Ni2Cu3 in #12, -2% (001) biaxial strain; GGA-PBEsol (remark: doubtful); density of states within about 0.2 eV of the Fermi level: 0.744 states/eV per atom
In3Cu3Sb2 in #25; LAK; density of states within about 0.2 eV of the Fermi level: 0.410 states/eV per atom
MnFe2Pd3 in P2/m, on the lattice of MnFe2Ni3; GGA-PBEsol; density of states within about 0.2 eV of the Fermi level: 0.836 states/eV per atom; spin polarisation near the Fermi level: 2.03 %; largest spin moment on one atom: 2.901 μB
TiMo7 in #12, -2% axial strain in the [001] direction; LDA; density of states within about 0.2 eV of the Fermi level: 0.500 states/eV per atom; uniaxial stress, positive in tension: -5.797 GPa